DFT results

Compound & Theory & Energy relative to the initial configuration [eV] \\
\hline
Si: the Si(001) surface with 1 P and 1 H added, structure 467908 & PBEsol & -1.99 \\
HfO2: polar orthorhombic HfO2 with 1 C, 1 Ti and 1 H added, and 1 Hf removed, in charge state +1, structure e1f27e & PBEsol & -0.27 \\
ZrO2: monoclinic ZrO2 with 1 H added, in charge state +1, structure c8299c & PBEsol & -0.69 \\
SiC: 4H-SiC with 3 C and 1 H added, and 1 Si removed, in charge state +1, structure a1c6fc & PBEsol & -10.03 \\
GaN: GaN with 1 O added, and 1 Ga and 1 N removed, in charge state −1, structure 626a9b & PBEsol & -1.26 \\
SiO2: α-quartz with 1 N and 1 O added, structure 872c06 & PBEsol & -0.74 \\
In2O3: In2O3 with 1 Ga, 1 O and 1 H added, and 1 In removed, in charge state +1, structure d258ff & PBEsol & -0.01 \\
MgO: MgO with 1 B, 1 C and 1 H added, and 1 O removed, in charge state +2, structure fa5d37 & PBEsol & -2.22 \\
BN: monolayer hexagonal BN with 1 C and 1 O added, and 3 B removed, structure 478b2c & r2SCAN & -10.19 \\
InSe: monolayer InSe with 3 S added and 1 Se removed, structure 3219b1 & r2SCAN & 0.04 \\
TiN: the TiN(001) surface with 3 O added, structure 68148b & PBEsol & -1.00 \\
GaAs: GaAs with 1 B and 2 H added, and 1 Ga removed, in charge state −2, structure 2fd224 & PBEsol & -0.76 \\
Cu: the Cu(111) surface with 1 Cl, 2 O and 1 H added, structure adae8d & r2SCAN & -0.99 \\
InP: InP with 1 Mg, 1 P and 1 Zn added, and 2 In removed, in charge state −1, structure 70429b & PBEsol & -1.60 \\
Ru: the Ru(0001) surface with 1 Cu, 1 O and 1 H added, structure dc0814 & PBEsol & -1.97 \\